Bi1 Lu2 Nb1 O8 in #5 by DFT-r2SCAN -> mean bond length between the Nb site and its 6 nearest neighbours 2.115 angstrom